| compound | system | method | remark | result |
|---|---|---|---|---|
| isolated Fe⁰–Ba⁰ atom pair | lowest unrestricted SCF solution located | scalar-relativistic PBE0 | unlike r2SCAN's | 2M_S at R = 0.4 Å 2; 2M_S at R = 0.5 Å 2; 2M_S at R = 1.6 Å 2 |
| an isolated pair of neutral Ca and Ru atoms | lowest electronic state found, spin-unrestricted | scalar-relativistic r²SCAN | - | 2M_S at R = 0.6 Å 0.00; 2M_S at R = 0.7 Å 0.00; 2M_S at R = 0.8 Å 0.00; 2M_S at R = 0.9 Å 0.00; 2M_S at R = 1 Å 0.00; 2M_S at R = 1.1 Å 0.00 |